First-principles data

Calculations on neutral lithium at an interstitial site in AlBP<sub>2</sub> (R3m, no. 160) (28 atoms per supercell, pure elements as reference) with PBE+D3(BJ) (remark: doubtful: it includes the strain energy of another functional's geometry) yield a defect formation enthalpy ΔH<sub>f</sub> of 0.4 eV.